RhNi2PdO6 [R3, #146]
functional: PBEsol
remark: doubtful: the cell isn't fully relaxed
ΔEf: -0.75 eV per atom

Bi2LaSb2 [Cmcm, #63], (100) surface, 4.5 Å film
functional: r²SCAN
remark: doubtful: it includes the strain energy of another functional's geometry
surface formation energy: 0.44 J m⁻²

ordered Sn1.5Si1.5N4 [C2, #5], neutral vacancy on the N sublattice (site 3 of 4), 28-atom cell, from the pure elements
functional: HSE06
formation energy: 3.19 eV

Sr2Ag2PBi [P3m1, #156], (11-20) surface, 4.6 Å film
functional: PBEsol
conduction band minimum below the vacuum level: 2.66 eV